Simulation summary

ordered Sn₀.₂Ge₀.₆Si₀.₂ in Cm, #8, neutral V_{Ge} (next to 3 Si and 1 Sn), 30-atom supercell, referenced to the pure elements
functional: AM05
remark: doubtful: it includes the strain energy of another functional's geometry
defect formation energy: 1.34 eV

Mo12PtAg2Al in P2/m, neutral Mo-on-Ag antisite (site 1 of 2), 32-atom cell, from the pure elements
functional: DFT (r2SCAN)
defect formation energy: -1.29 eV

Mo₂Ru₃Co₃ in P6̄m2, #187, neutral V_{Co}, 24-atom supercell, referenced to the pure elements
functional: SevenNet-0 (machine-learned potential)
defect formation energy: 1.98 eV

AuAg₃ in C2/m, #12, neutral V_{Ag} (next to 9 Ag and 3 Au), supercell of 36 atoms, under silver-rich conditions
functional: DFT (r2SCAN)
defect formation energy: 0.77 eV

CsMnO6At in P312, neutral O interstitial, 27-atom cell, from the pure elements
functional: BEEF-vdW
remark: doubtful: it includes the strain energy of another functional's geometry
defect formation energy: 2.82 eV

Ti₈PdNi₃ in P4/mmm, #123, neutral V_{Ni} (site 2 of 2), 48-atom supercell, referenced to the pure elements
functional: DFT (PBEsol)
defect formation energy: 1.79 eV

Ba₃LaFe₂O₉ in P3̄m1, #164, neutral V_{Ba} (12-fold site), 30-atom supercell, referenced to the pure elements
functional: DFT (r2SCAN)
defect formation energy: 8.73 eV

K₂TiWN₄ in I4̄, #82, neutral Cuᵢ, 40-atom supercell, referenced to the pure elements
functional: DFT (PBEsol)
defect formation energy: 2.42 eV

Rh₃Cu in C2/m, #12, neutral V_{Cu}, supercell of 32 atoms, under copper-rich conditions
functional: r2SCAN+D3(BJ)-ATM
defect formation energy: 1.59 eV

Ti6CuGa2 in P-62m, neutral Ga vacancy, 27-atom cell, from the pure elements
functional: hybrid DFT (HSE06)
remark: doubtful: it includes the strain energy of another functional's geometry
defect formation energy: 3.13 eV

Rb4AuICl2 in P2/m, neutral Au vacancy, 32-atom cell, from the pure elements
functional: r2SCAN+D3(BJ)-ATM
remark: doubtful: it includes the strain energy of another functional's geometry
defect formation energy: 0.71 eV

Sc₄Sn₃ in I4̄3d, #220, neutral V_{Sc}, supercell of 28 atoms, under tin-rich conditions
functional: MACE-MPA-0 (machine-learned potential)
defect formation energy: 0.98 eV

TaNbWSi₆ in Fmm2, #42, neutral V_{Si} (next to 3 Nb, 5 Si, 1 Ta and 1 W), 27-atom supercell, referenced to the pure elements
functional: PET-OMAD-S (machine-learned potential)
defect formation energy: 2.67 eV

Sc₄Sb₂PS in P2/m, #10, neutral V_{Sb} (site 1 of 2), 32-atom supercell, referenced to the pure elements
functional: PET-OMAD-S (machine-learned potential)
defect formation energy: 2.57 eV

Na2NiFeF7 in Imma, neutral Kr interstitial, 44-atom cell, from the pure elements
functional: DFT (r2SCAN)
remark: not the ground state; doubtful: it includes the strain energy of another functional's geometry
defect formation energy: 2.10 eV

TaMo4S10 in Cm, neutral S vacancy (site 6 of 10), 30-atom cell, from the pure elements
functional: PET-OMat-S (machine-learned potential)
remark: doubtful: it includes the strain energy of another functional's geometry
defect formation energy: 2.87 eV